{"formula": "gaseous GaMe2(Me-amd)", "case": "name: (N,N'-dimethylacetamidinato)dimethylgallium", "xc": "binary-encounter-Bethe (BEB) theory on Hartree-Fock orbitals with an ωB97M-V threshold", "remark": "not checked against measurements", "total electron impact ionisation cross-section at 8 eV [Å²]": 0.0553, "total electron impact ionisation cross-section at 10 eV [Å²]": 0.488, "total electron impact ionisation cross-section at 12 eV [Å²]": 1.25, "total electron impact ionisation cross-section at 15 eV [Å²]": 3.04, "total electron impact ionisation cross-section at 20 eV [Å²]": 7.85, "total electron impact ionisation cross-section at 30 eV [Å²]": 15.1}
{"formula": "gaseous Co(allyl)(CO)2", "case": "name: (allyl)dicarbonylcobalt", "xc": "binary-encounter-Bethe (BEB) theory on Hartree-Fock orbitals with an ωB97M-V threshold", "remark": "not checked against measurements; its ionization threshold is unsure; Hartree-Fock's electronic state may differ from DFT's", "total electron impact ionisation cross-section at 8 eV [Å²]": 0.301, "total electron impact ionisation cross-section at 10 eV [Å²]": 0.825, "total electron impact ionisation cross-section at 12 eV [Å²]": 1.35, "total electron impact ionisation cross-section at 15 eV [Å²]": 2.45, "total electron impact ionisation cross-section at 20 eV [Å²]": 4.92, "total electron impact ionisation cross-section at 30 eV [Å²]": 9.57}